Within PBE, orthorhombic HfTa4C5 (Immm) (uniaxially strained by -1% along [001]) is found to have an average volume per atom of 11 Å³/atom.